Ta2Rh2In (space group I4/mmm) by r2SCAN+SOC (remark: doubtful: it includes the strain energy of another functional's geometry) → ΔH_f -0.5 eV/atom